PBE predicts that V_Fe^{×} in orthorhombic NiFeB2 in Pmn21 (32-atom cell) has an average displacement of first-nearest-neighbor atoms away from the defect site of -0.027 Å and a maximum host-atom displacement Δr_max of 0.169 Å.
PBE gives a neutral Sn vacancy in Zr5CuSn3 in P63/mcm (36-atom cell) a mean density of states in a window of roughly ±0.4 eV centred on EF of 0.899 states/eV per atom.